DFT results

We ran LAK ΔSCF on r2SCAN geometries on an O atom (bonded to 1 Al at 2.06 Å and 3 Hf at 2.08 to 2.23 Å; bonded to the added Al; 4.4 Å into the monoclinic HfO2(010) from the electrode's outer plane) at Al on Hf's site (3.3 Å into the monoclinic HfO2(010) from the electrode's outer plane) in a stack of Mo(110)/m-HfO2(010)/Mo(110) MIM structure with 5.6 added oxygen atoms per nm² (remark: atoms' shifts narrowly missed their lab check; one small model of the interface; atoms move off their sites) and found that its O 1s core-level shift relative to the same atom in the defect-free structure is -0.19 eV.

When an O atom (bonded to C, and to Al of the surface) of intact adsorbed COS on clean α-Al2O3(0001) (surface coverage 0.73 nm⁻²) is calculated with HSE06 ΔSCF on r2SCAN+rVV10 geometries (remark: not checked against measurements), the O 1s binding energy shift relative to O bonded to C in gas-phase COS is -2.50 eV.

We ran PBEsol ΔSCF on HSE06 geometries on an O atom (bonded to 1 C at 1.48 Å and 1 Si at 1.70 Å with an angle of 119°; 2.6 Å from the defect's centre; 0.9 Å into the amorphous SiO2 from the interface) at an O vacancy (charge 0; 3.1 Å into the amorphous SiO2 from the interface) in a stack of SiO2 on 4H-SiC(11-20) (remark: atoms' shifts narrowly missed their lab check; one small model of the interface) and found that its O 1s core-level shift with respect to the mean binding energy in the interior of a-SiO2 without the defect is -0.83 eV, its initial-state component of the O 1s binding-energy shift, referenced to the average peak position inside the pristine a-SiO2 is 0.44 eV and its screening contribution to the O 1s binding-energy shift with respect to the average inside the a-SiO2 without the defect is -1.27 eV.

We ran PBEsol ΔSCF on HSE06 geometries on an O atom (bonded to 1 Ga at 1.91 Å, 1 Zn at 1.94 Å and 1 In at 2.24 Å; 3.0 Å from the defect's centre; 2.6 Å into the amorphous In3GaZn2O8 from the interface) at an O vacancy with added N (charge +1; 0.1 Å into the amorphous In3GaZn2O8 from the interface) in a stack of amorphous Al2O3 on amorphous In3GaZn2O8 (remark: atoms' shifts narrowly missed their lab check; one small model of the interface) and found that its O 1s core-level shift relative to the same atom in the defect-free structure is 0.19 eV, its initial-state contribution to the O 1s core-level shift relative to the same atom without the defect is 0.23 eV and its final-state relaxation contribution to the O 1s BE shift vs. the same atom with no defect is -0.04 eV.

We ran PBEsol ΔSCF on HSE06+D3(BJ) geometries on an O atom (bonded to 3 Hf at 2.09 to 2.19 Å; 3.1 Å from the defect's centre; 4.6 Å into the amorphous HfO2 from the interface) at an O vacancy (charge +2; 6.4 Å into the amorphous HfO2 from the interface) in a stack of 1L WSe2 covered by amorphous HfO2 (remark: atoms' shifts narrowly missed their lab check; one small model of the interface; includes a wider rearrangement of the stack; an unsure alignment; atoms move off their sites; the defect has rebonded away from its first site) and found that its O 1s core-level shift with respect to the mean binding energy in the interior of a-HfO2 without the defect is 0.53 eV, its initial-state component of the O 1s binding-energy shift, referenced to the average peak position inside the pristine a-HfO2 is 0.58 eV and its screening contribution to the O 1s binding-energy shift with respect to the average inside the a-HfO2 without the defect is -0.05 eV.

We ran r2SCAN ΔSCF on HSE06 geometries on an O atom (bonded to 2 Si at 1.59 Å with an angle of 164°; 5.7 Å from the defect's centre; 5.9 Å into the amorphous SiO2 from the other interface) at interstitial H (charge +1; 4.8 Å into the amorphous SiO2 from the interface) in a stack of SiO2-on-Si(001) system compressed by 1.5% along both in-plane axes (remark: atoms' shifts narrowly missed their lab check; one small model of the interface) and found that its O 1s core-level shift with respect to the mean binding energy in the interior of a-SiO2 without the defect is 0.49 eV.

When an O atom (bonded to C and Ti, and to Hf of the surface; one of 3 alike) of intact adsorbed Ti(OMe)4 on hydroxylated monoclinic HfO2(-111), with 2.3 terminal OH and 2.3 bridging OH per nm² (coverage 0.76 per nm²) is calculated with PBEsol ΔSCF on r2SCAN+rVV10 geometries (remark: not checked against measurements; a bond of the surface opens), the core-level O 1s binding-energy shift (relative to O bonded to C and Ti in gaseous Ti(OMe)4) is 0.44 eV.

We ran r2SCAN ΔSCF on an O atom (bonded to 2 Al at 1.72 to 1.88 Å and 1 Y at 2.17 Å; bonded to the added Y; 3.4 Å into the amorphous Al2O3 from the electrode's outer plane) at Y on Al's site (2.4 Å into the amorphous Al2O3 from the electrode's outer plane) in a stack of a-Al2O3 between two Mo(110) contacts (6.2 extra O/nm²) (remark: atoms' shifts narrowly missed their lab check; one small model of the interface; the stack has a lower, rebuilt form; the shift's zero is unsure by a few tenths of an eV) and found that its O 1s core-level shift relative to the mean binding energy 3 to 5.5 Å from the metal in defect-free amorphous Al2O3 is -1.03 eV.

We ran HSE06 ΔSCF on an O atom (bonded to 1 Ga at 1.88 Å, 1 In at 2.13 Å and 1 Hf at 2.15 Å; bonded to the added Hf; 3.3 Å into the amorphous InGaZn4O7 from the interface) at Hf on Zn's site with added H (charge +3; 3.5 Å into the amorphous InGaZn4O7 from the interface) in a stack of amorphous HfO2 film on amorphous InGaZn4O7 (remark: atoms' shifts narrowly missed their lab check; one small model of the interface; includes a wider rearrangement of the stack) and found that its O 1s core-level shift relative to the same atom in the defect-free structure is 0.47 eV.

We ran r2SCAN ΔSCF on HSE06 geometries on an O atom (bonded to 1 S at 1.67 Å, 1 Al at 2.01 Å and 1 In at 2.06 Å; bonded to the added S; 1.7 Å into the amorphous InGaZnO4 from the interface) at an O vacancy with added S (charge +2; 1.6 Å into the amorphous InGaZnO4 from the interface) in a stack of amorphous Al2O3 film on amorphous InGaZnO4 (remark: atoms' shifts narrowly missed their lab check; one small model of the interface) and found that its O 1s core-level shift with respect to the mean binding energy in the interior of a-InGaZnO4 without the defect is 2.17 eV.

We ran r2SCAN ΔSCF on an O atom (neighbours Ga at 1.85 Å (which has 4 O), Zn at 1.90 Å (3 O), In at 2.15 Å (5 O); 2.75 Å from the defect) at an O vacancy holding one H (charge +1; as H on metal; the missing O was bonded to 1 In, 1 Ga and 1 Zn; nearest metals Ga at 1.9 Å, Zn at 1.9 Å, In at 2.2 Å, Ga at 3.5 Å and Ga at 3.5 Å) in amorphous InGaZnO4 cooled from the melt at 3 K/ps (remark: not checked against measurements; a learned potential made the glass; without the cell's charged background, about 0.2 eV higher per unit of positive charge) and found that its O 1s core-level binding energy shift relative to the O average in the defect-free film is 0.36 eV.

We ran r2SCAN ΔSCF on a defect pair of a Ga-on-In substitution and a Si-on-In substitution in bixbyite In2O3 in Ia-3 (charge +1, on the In site with 6 O at 2.13 to 2.23 Å, atom: O with 1 Si at 1.69 Å and 3 In at 2.37 to 2.50 Å, 1.7 Å from the defect) (remark: such values missed their lab check) and found that its binding-energy shift of the O 1s photoemission peak from its position in the defect-free material is 0.82 eV, its initial-state component of the oxygen 1s XPS chemical shift, referenced to the defect-free host is 0.48 eV and its ΔEB(O 1s) due to final-state effects (vs. the pristine host) is 0.34 eV.